compound  symmetry  system  theory  remark  result
GeSi2O6  C222  +1.6% uniaxial strain along [100]  DFT (PBE)  -  E(ε) − E(0) 1.331 meV atom⁻¹; uniaxial tensile stress (negative in compression) 1.948 GPa
D022 TiAl₃  -  -  SCAN  -  electronic density of states near the Fermi level (within about 0.2 eV) 0.414 states/eV per atom; mean Fermi speed 4.957 10⁵ m/s
gamma-TiCu  -  external pressure of 6 GPa  DFT (PBE)  without LO-TO splitting  maximum zone-center phonon frequency (no LO-TO splitting) 316 cm⁻¹
Mg2SSe  P-4m2  +1% biaxial strain in the (001) plane  hybrid DFT (HSE06)  -  theoretical minimum vertical band gap 3.844 eV
Ti₃TaNb₄Ru₈  P4mm  -  DFT (r2SCAN)  -  theoretical band gap 0.0 eV
WTiC  Pna2₁  keeping the WMoC lattice  DFT (PBEsol)  -  electronic density of states near the Fermi level (within about 0.4 eV) 0.439 states/eV per atom
TiAs  Fm-3m  -  DFT (PBE)  -  density 5.832 g/cm³; average nearest-neighbour interatomic distance 2.595 Å; lattice constant a 5.191 Å; minimum nearest-neighbour distance for Ti 2.595 Å
PbBeS2  P3m1  -  MACE-MPA-0 (machine-learned potential)  doubtful: it relaxed to a cell whose proportions differ from the given one's by over 8%; without LO-TO splitting  maximum zone-center phonon frequency (no LO-TO splitting) 425 cm⁻¹
Zr3SiO8  P-43m  +3.6% uniaxial strain along [110], other dimensions held  DFT (r2SCAN)  -  theoretical band gap 4.0 eV
Ba₂HgB₂O₆  R-3m  -  DFT (PBEsol)  doubtful  hole eff. mass (directional harmonic avg.) 1.348 m_e
ordered Sc₀.₈₇₅In₀.₁₂₅N  P2/m  -  DFT (PBE)  -  lattice constant a 5.564 Å; b-axis length 3.216 Å; c-axis length 10.64 Å; density 4.794 g/cm³; average nearest-neighbour interatomic distance 2.250 Å; β angle of the conventional unit cell 99.83 degrees
YGa₂AlN₄  P-42m  -  HSE06@PBE  -  theoretical band gap 2.7 eV